Simulation summary

[r2SCAN+rVV10] Pd₂S₃ (space group #59): theoretical density = 4.95 g/cm^3, E_compound − E_competing phases = 121 meV atom⁻¹, atomization energy per atom = 3.90 eV/atom
[Eliashberg theory (on r2SCAN's linear response, with PBEsol's spin-orbit correction)] Nb2PdTe6 (space group C2/m), spin-orbit: if heavy: superconducting critical temperature Tc (isotropic Migdal–Eliashberg, r2SCAN, with any spin–orbit coupling correction) = 0.2 K, Tc (anisotropic Eliashberg, r2SCAN, any SOC correction included) = 0.2 K, r2SCAN e-ph coupling parameter λ (incl. SOC correction, if any) = 0.41, Allen-Dynes logarithmic average frequency ωln (r2SCAN, any SOC correction included) = 11.4 meV, electronic heat capacity coefficient calculated with r2SCAN, after any correction for spin-orbit interaction = 11.36 mJ/(mol K²), r2SCAN London penetration depth λL in the clean limit, including any SOC correction = 108 nm
[r²SCAN] La₄Ag₃AuTe₈ (space group #1): G = 20 GPa, modulus of elasticity = 52 GPa
[r2SCAN+rVV10] HgCdP4 (space group C2221): atomic volume = 22.0 Å^3/atom
[Boltzmann equation in PET-MAD, on a structure that the potential relaxed and DFT didn't] LiGa3SnP4 (space group P3m1), temperature: 300: relative coherence contribution to the lattice thermal conductivity at 300 K (BTE, machine-learned potential) = 3.47 %, 4-phonon scattering normalised by total scattering for heat-transporting modes at 300 K (phonon Boltzmann equation, MLFF) = 21.0 %, thermal-conductivity-weighted median phonon mean free path at 300 K from the BTE with a machine-learning interatomic potential = 24.3 nm, 300 K lattice thermal conductivity (LTC) along a from the Peierls–Boltzmann equation using a machine-learned potential = 5.81 W/mK, phononic thermal conductivity κph parallel to the crystallographic b axis at 300 K from the BTE with a machine learning potential (MLP) = 5.81 W/mK, c-axis κ_lat at 300 K from Boltzmann transport with a machine-learned force field = 0.80 W/mK
[r²SCAN] Cs₄SnO₄ (space group #114): theoretical density = 4.97 g/cm^3, E_compound − E_competing phases = 48 meV atom⁻¹, atomization energy per atom = 3.50 eV/atom
[strained cells' levels (r2SCAN, without spin-orbit coupling)] tetraarsenic trisulfide (As₄S₃) (space group #160), temperature: 600, bands: hse06, carriers: holes, doping: 21: hole deformation potential = 1.2 eV
[HSE06 with spin-orbit coupling, on the junction's k-mesh] chalcopyrite BeSiAs₂ (space group #122): computed bandgap of the junction crystal including SOC = 1.56 eV
[r2SCAN+U] Li₂VO₂Cl (space group #12): bulk modulus B = 93 GPa
[r2SCAN+rVV10] La₂AsTe (space group #123): atomic volume = 31.6 Å^3/atom
[r²SCAN] PbBO₃ (space group #167): bulk modulus B = 101 GPa
[HSE] Be2AlPN4 (space group I-42m), temperature: 300: HSE06 κph(300 K) along the crystallographic c axis from the Peierls–Boltzmann equation = 111.95 W/mK
[r²SCAN] sodium metavanadate (NaVO₃) (space group #161) (remark: without LO-TO splitting): highest phonon wavenumber at q = 0 (without LO–TO splitting) = 934 cm-1
[r²SCAN] Sc₄Rh₃Ir (space group #139): bulk modulus B = 158 GPa
[r2SCAN+rVV10] CaSn₄Te₅ (space group #129): lattice thermal conductivity along the most conductive direction at 300 K (BTE, r2SCAN) = 2.07 W/mK
[r²SCAN] ZrTi₂B₄C (space group #166): r2SCAN resistivity of a square wire of width 8 nm at 300 K = 32.6 μΩ cm